Compound	Space group	Functional	Energy separation between the two highest valence bands [eV]
NdPO4	P21/c	r²SCAN	0.03
alpha-magnesium orthogermanate	-	r²SCAN	0.00
GaCd₂SbO₆	No. 146	r²SCAN	0.00
ZrPbSr₂O₆	No. 14	r²SCAN	0.00
C₇H₆K₃N₃O₄PbS₃	No. 11	r²SCAN+rVV10	0.00
AlAuK₂Cl₆	No. 5	r²SCAN+rVV10	0.00
Ca₃P₄O₁₃	No. 15	r²SCAN	0.00
RuBiTe	No. 14	r²SCAN	0.18
Pb₂BaCl₆	No. 162	r²SCAN+rVV10	0.30
ZnMg₆CaO₈	No. 123	r²SCAN	0.04
ScNbIr2Bi2	Pmn21	r²SCAN	0.27
cesium difluorophosphate	No. 62	r²SCAN	0.00
ordered Hf₀.₅Ti₀.₅O₂	No. 13	r²SCAN	0.00
CdBiSe₂Br	No. 62	r²SCAN+rVV10	0.00
Mo₆HfErRb₅O₂₄	No. 167	r²SCAN	0.00
V₃BiO₉	No. 20	r²SCAN	0.00
C₆H₆OS₄	No. 9	r²SCAN+rVV10	0.00
BaAg2GeSe3S	Cm	r²SCAN+rVV10	1.37
C₁₆H₁₄N₄O₃S	No. 2	r²SCAN+rVV10	0.05
Bi₂ScCs₃	No. 72	r²SCAN+rVV10	0.39
C₆H₆N₄	No. 14	r²SCAN+rVV10	0.01
AlGaRaO₄	No. 150	r²SCAN	0.00
arsenic(III) selenide	No. 62	r²SCAN+rVV10	0.00
C12H14AgF6N6P	C2/c	r²SCAN+rVV10	0.00
Ba(PF6)2	P-4m2	r²SCAN+rVV10	0.00
Nd2Pd2O7	Fd-3m	r²SCAN	0.00
Mo₃Ag₂Te₃O₁₆	No. 5	r²SCAN	0.04
Cu₂BaP₂Se₆	No. 2	r²SCAN+rVV10	0.19
Rb2BeSe2	Ibam	r²SCAN+rVV10	0.20
Tb3CuSnSe7	P63	r²SCAN	0.00
YLaNa₂O₄	No. 10	r²SCAN	0.00
SrGeSeO₆	No. 163	r²SCAN	0.00